Rh(100) with one top-layer Rh atom replaced by N, N relaxes off the site
functional: rev-vdW-DF2
vertical offset of N above the highest atoms of the clean substrate: 0.22 angstrom
N offset from the lattice site: 2.04 angstrom
closest nitrogen–rhodium contact distance: 1.92 angstrom
N Bader charge: -0.75 e
maximal displacement magnitude among host atoms: 0.16 angstrom